Task: estimate the rVV10 result for potassium strontium antimonide (KSrSb) (P4/nmm, #129).
Answer: lowest zone-center optical phonon frequency (negative if imaginary) 31.79 1/cm

Task: estimate the LDA result for silver tin cadmium chloride (Ag2SnCdCl6) (R3, #146).
Answer: lowest zone-center optical phonon frequency (negative if imaginary) 36.75 1/cm

Q: What does PBEsol give for barium strontium magnesium telluride (BaSrMgTe3) (Cmcm, #63)?
A: The lowest zone-center optical phonon frequency (negative if imaginary) is 22.05 1/cm, the average electronic part of the relative permittivity is 6.513 and the polarization-averaged long-wavelength refractive index is 2.552.

Task: estimate the r2SCAN result for magnesium cadmium zinc telluride (MgCd2ZnTe4) (R3m, #160).
Answer: lowest zone-center optical phonon frequency (negative if imaginary) 25.38 1/cm, average electronic part of the relative permittivity 6.880 and polarization-averaged long-wavelength refractive index 2.623

Q: What does r2SCAN give for PdPt3 (I4/mmm)?
A: The lowest zone-center optical phonon frequency (negative if imaginary) is 104.1 1/cm, the phonon-limited basal-plane resistivity at room temperature is 12.99 micro-ohm cm, the c-axis ρ_e-ph at room temperature is 17.86 micro-ohm cm, the λ_ep is 0.564 and the electron mean free path at room temperature is 4.760 nm.

Q: What does SevenNet-0 (machine-learned potential) give for RbHgAlF6 (P312)?
A: The lowest zone-center optical phonon frequency (negative if imaginary) is 42.27 1/cm.

Task: estimate the Stillinger-Weber (force field) result for ordered CdS0.5Te0.5 (Pmn2_1, #31) (external pressure of 0.5 GPa).
Answer: lowest zone-center optical phonon frequency (negative if imaginary) 60.45 1/cm

Task: estimate the r2SCAN result for Ga2AlInP4 (Amm2).
Answer: lowest zone-center optical phonon frequency (negative if imaginary) 67.59 1/cm

Q: What does PBEsol give for iron silver oxide (FeAgO4) (I-4, #82) (in the RuAgO4 lattice)?
A: The lowest zone-center optical phonon frequency (negative if imaginary) is 74.54 1/cm.

Q: What does PET-OMat-S (machine-learned potential) give for Ta2Nb2CN (P3m1, #156) ((11-20)-plane biaxial strain: -2%)?
A: The lowest zone-center optical phonon frequency (negative if imaginary) is 54.95 1/cm.

Task: estimate the PET-MAD-S 1.6 (machine-learned potential) result for vanadium platinum nitride (V3PtN) (Pm-3m, #221).
Answer: lowest zone-center optical phonon frequency (negative if imaginary) 157.7 1/cm

Q: What does r²SCAN+rVV10 give for tantalum tungsten platinum selenide (Ta2WPtSe8) (P3m1, #156)?
A: The lowest zone-center optical phonon frequency (negative if imaginary) is 12.10 1/cm.

Task: estimate the MACE-MPA-0 (machine-learned potential) result for hafnium selenide (HfSe2) (Pbca, #61).
Answer: lowest zone-center optical phonon frequency (negative if imaginary) 45.10 1/cm

Task: estimate the rVV10 result for PbGe5P6 (Cm).
Answer: lowest zone-center optical phonon frequency (negative if imaginary) 48.36 1/cm

Q: What does HSE06 give for calcium manganese arsenide (CaMn2As2) (P-3m1, #164) ((0001)-plane biaxial strain: +1%) (remark: not the ground state)?
A: The lowest zone-center optical phonon frequency (negative if imaginary) is 92.92 1/cm.

Q: What does PBEsol give for gadolinium gold fluoride (GdAuF6) (R-3, #148) (remark: doubtful: the cells may be in different spin or electronic states, so their differences needn't come from the stated change)?
A: The lowest zone-center optical phonon frequency (negative if imaginary) is 64.69 1/cm.